DFT results

Ti2Rh (I4/mmm), Mn substituting for Ti, 1 in 18 by SevenNet-l3i5 (machine-learned potential) → ΔE_sub 0.70 eV
orthorhombic CaIn2SnBi2(110) surface (Pmc21), 12.7 Å slab by DFT-PBEsol → WF 3.28 eV